* zinc-blende Si0.5Ge0.5, oxygen-oxygen pair (O_i–O_i), an ordered alloy, charge 0, Cs symmetry, local vibrational mode: the 4th highest of 7, mainly a stretch of Ge-O: r2SCAN meta-GGA fractional contribution to the mode's kinetic energy from the defect's other oxygen atom 0.43, fraction of the mode's kinetic energy on a Si atom 1.61 Å from the defect's O atom 0.26, fraction of the mode's kinetic energy on a Ge atom 1.83 Å from the defect's O atom 0.17, KE(O)/KE(mode) for one of the defect's two O atoms 0.07, fraction of the mode's kinetic energy on a Ge atom 1.81 Å from the defect's O atom 0.02, vibration angle from a ⟨100⟩ direction for the other defect O atom 1 degrees
* amorphous SiO2 capped with amorphous Al2O3, Al atom (bonded to 3 O at 1.74 to 1.89 Å and 1 Al at 2.67 Å; 1.4 Å from the defect's centre; at the interface) at an O vacancy (charge 0; 0.5 Å into the amorphous Al2O3 from the interface) in a stack: HSE06 ΔSCF (remark: atoms' shifts narrowly missed their lab check; one small model of the interface; the frozen core made Al's shifts 12% off in test molecules) XPS binding-energy shift of Al 2p from the same atom's defect-free value -0.53 eV
* zinc-blende indium monophosphide, carbon-carbon pair (C_P–C_P), charge +2, Cs symmetry, local vibrational mode: the 4th highest of 5, in a phonon gap: r2SCAN meta-GGA KE(C)/KE(mode) for one of the defect's two C atoms 0.46, fractional contribution to the mode's kinetic energy from the defect's other carbon atom 0.41, vibration angle from a ⟨110⟩ direction for one of the two defect C atoms 0 degrees
* cleavage of the Ge–O bond by aqueous F⁻ in the Ge(OH)3-OGe(OH)3 cluster model of GeO2, no additional explicit waters, 1 M etchant, associative pathway: PBE0-D3(BJ)/SMD//B3LYP-D4 (remark: this method missed its lab check; the change with temperature is unreliable; the vibrations don't confirm a saddle; with so few waters the barrier may be far off) log10 of the Eyring rate constant per bond (s⁻¹) at 80 °C and 1 M etchant 4.8
* hydroxylated m-HfO2(-111) slab with 2.3 singly coordinated and 2.3 bridge-bonded OH groups per nm² of surface, surface O atom (bonded to 2 Hf, and to Zn of the adsorbate; 0.7 Å below the adsorbate-free surface's top heavy atom) beside the adsorbed product of the step O-ZnEt* + H2O → O-Zn(OH)* + C2H6 (earlier: ZnEt2 binds at O-H and loses Et as C2H6), coverage = 0.76/nm2: HSE06 ΔSCF on r2SCAN+rVV10 geometries (remark: its lab check passed, but had no case like this; the product may have lower forms) O 1s binding energy (referenced to the vacuum level of the adsorbate-free surface, calibrated to one measured line) 534.68 eV, O 1s relative binding energy (substrate line set to zero) -0.52 eV
* OH-terminated amorphous SiO2 (4.1 OH nm⁻²), band of the antisymmetric Si-O stretch of O bonded to two Si (one mode per cell) at the reacting site after the step O-H* + SiMe3(OEt) → O-SiMe2(OEt)* + CH4, slab model with a cell area of 1.5 nm²: DFT (PBEsol) (remark: not checked against measurements; one small patch, and a learned potential made the glass; the product may have lower forms; rough, from few k-points) infrared band strength per cell, summed over the two in-plane axes 210 km/mol
* a-In–Ga–Zn–O with cation ratio In:Ga:Zn = 10:1:1, O atom (bonded to 4 In; 2.94 Å from the defect) at an O vacancy holding two H (charge +2; as one H on metal and a hydroxyl; the missing O was bonded to 3 In and 1 Ga; nearest metals Ga at 1.8 Å, In at 2.2 Å, In at 2.5 Å, In at 2.8 Å and In at 3.6 Å): r2SCAN meta-GGA (remark: such values missed their lab check; a learned potential made the glass; includes a lasting rearrangement of the glass) C_Q (e²qQ/h) of ¹⁷O -2.54 MHz, asymmetry parameter of the nuclear quadrupole interaction 0.69
* Sn-doped α-Ga2O3 (R-3c) with 3.12% of the Ga sites substituted (1.3×10²¹ cm⁻³), non-SOC calculation, ordered array of neutral impurities, host at its undoped r2SCAN lattice constants: LAK on r2SCAN geometries (remark: not checked against measurements) no. of mobile electrons per dopant atom 1